Simulation summary

RbTl₃V₂O₇ (space group P-3m1, #164) by DFT (r2SCAN) → volume 19 Å³ per atom
CuPd(HCO₃)(NO₃)₃ (space group P2₁, #4) by r2SCAN+U+rVV10 → volume 12 Å³ per atom
KCa3CeV3O13 (space group P-1) by r2SCAN+U → volume 14 Å³ per atom
K₂PdSe₂ (space group Immm, #71) by r2SCAN+rVV10 → volume 26 Å³ per atom
Bi2Ti2O7 (space group Fd-3m) by DFT (r2SCAN) → volume 12 Å³ per atom
W12Po2Se11S11 (space group P31m) by r2SCAN+D4 → volume 20 Å³ per atom
SrAlGeN₃ (space group Cc, #9) by hybrid DFT (HSE06) → volume 13 Å³ per atom
Lu₆CoV₅O₂₂(O₂) (space group Imm2, #44) by r2SCAN+U → volume 13 Å³ per atom